Calculated properties

crystal, case, method, Hirshfeld charge on the Si at the reaction site in the product [e]
the gas-phase reaction HF + cyclo[OSiH2OSiH2] → HOSiH2OSiH2F, second reactant: a molecular model of a siloxane ring of two Si; surface modeled: silica, ωB97X-D3(BJ), 0.50
the gas-phase reaction HCl + cyclo[OSiH2OSiH2] → HOSiH2OSiH2Cl, second reactant: a molecular model of a siloxane ring of two Si; surface modeled: silica, ωB97X-D3(BJ), 0.44
gas-phase reaction HN(CH3)2 + cyclo[NHSiH2NHSiH2] → CH3N(CH3)SiH2NHSiH2NH2, second reactant: a molecular model of a silazane ring of two Si; surface modeled: silicon nitride, ωB97X-D3(BJ), 0.39
gas-phase reaction C6H5NH2 + cyclo[OSiH2OSiH2OSiH2OSiH2] → C6H5NHSiH2OSiH2OSiH2OSiH2OH, second reactant: a molecular model of a siloxane ring of four Si; surface modeled: silica, ωB97X-D3(BJ), 0.45
gas-phase reaction CH3C(O)OH + cyclo[OSiH2OSiH2OSiH2OSiH2] → CH3C(O)OSiH2OSiH2OSiH2OSiH2OH, second reactant: a molecular model of a siloxane ring of four Si; surface modeled: silica, ωB97X-D3(BJ), 0.49
gas-phase reaction between SiH2Cl2 and SiCl2 yielding the insertion product SiH2ClSiCl3, -, ωB97X-D3(BJ), 0.25
gas-phase reaction CH3C(O)OH + cyclo[OSiH2OSiH2OSiH2] → CH3C(O)OSiH2OSiH2OSiH2OH, second reactant: a molecular model of a siloxane ring of three Si; surface modeled: silica, ωB97X-D3(BJ), 0.49
the gas-phase reaction C6H5NH2 + cyclo[CH2SiH2CH2SiH2] → C6H5NHSiH2CH2SiH2CH3, second reactant: a molecular model of a carbosilane ring of two Si; surface modeled: a low-k organosilicate, ωB97X-D3(BJ), 0.37
gas-phase reaction HCl + cyclo[CH2SiH2CH2SiH2] → CH3SiH2CH2SiH2Cl, second reactant: a molecular model of a carbosilane ring of two Si; surface modeled: a low-k organosilicate, ωB97X-D3(BJ), 0.34